PuGe3 [P4/mmm] by PBEsol+SOC => DOS near EF (about ±0.4 eV) 1.054 states/eV per atom, largest on-site spin moment 4.259 μB, magnitude of the largest atomic orbital magnetic moment 1.799 μB
MnGeSe4 [C2/m], spins ferromagnetic by r2SCAN+rVV10 => DOS near EF (about ±0.4 eV) 0.292 states/eV per atom, spin polarization around the Fermi energy 15.32 %, largest on-site spin moment 3.258 μB
ZrSnS3Se [Cm] by rev-vdW-DF2 => DOS near EF (about ±0.4 eV) 0.190 states/eV per atom
ZrV3Co4Ge4 [Pm] by N12 => DOS near EF (about ±0.4 eV) 0.909 states/eV per atom
Mg2Hf2SbAs [Cmcm], -1% biaxial strain in the (001) plane by r2SCAN-L => DOS near EF (about ±0.4 eV) 0.429 states/eV per atom
ordered Hf0.75Ti0.25Fe2 [R3m], +1.5% biaxial strain in the (10-10) plane by GGA-PBEsol (remark: doubtful) => DOS near EF (about ±0.4 eV) 0.939 states/eV per atom, spin polarization around the Fermi energy -11.23 %, largest on-site spin moment 1.813 μB, strain energy per atom 5.947 meV/atom, average in-plane stress (tensile positive) 4.664 GPa
Ir3Cd7 [Im-3m] by MS2 => DOS near EF (about ±0.4 eV) 0.498 states/eV per atom
CaMg5AlGa [C2/c] by r²SCAN => DOS near EF (about ±0.4 eV) 0.356 states/eV per atom
RbPdAu3C6N6 [P312], on the lattice of KPdAu3C6N6 by vdW-DF2 (remark: doubtful: the average over energy may be far from the value at the Fermi level itself, and can even change the other way) => DOS near EF (about ±0.4 eV) 0.330 states/eV per atom
TaNiTe5 [Cmcm] by rVV10 (remark: doubtful) => DOS near EF (about ±0.4 eV) 0.370 states/eV per atom
SrMoFeP2 [I-4m2], spins 120° spiral by HSE => DOS near EF (about ±0.4 eV) 0.273 states/eV per atom, largest on-site spin moment 2.710 μB
NpSi [P2_1/m], +4.5% biaxial strain in the (100) plane, other dimensions held by MS-B86bl => DOS near EF (about ±0.4 eV) 2.271 states/eV per atom, largest on-site spin moment 3.961 μB
SrCaPd8Sn4 [I422], on the lattice of SrCaNi8Sn4 by r²SCAN => DOS near EF (about ±0.4 eV) 0.341 states/eV per atom
Nb7Co6 [R-3m], -1% uniaxial strain along [1-100] by r²SCAN => DOS near EF (about ±0.4 eV) 1.011 states/eV per atom, strain energy per atom 1.579 meV/atom, stress along the uniaxial loading direction (positive for tension) -3.140 GPa
SnPt2MoS8 [P2/m] by vdW-DF3-opt2 => DOS near EF (about ±0.4 eV) 0.305 states/eV per atom
Zn2SbTi3O8 [R-3m] by GGA-PBEsol => DOS near EF (about ±0.4 eV) 0.352 states/eV per atom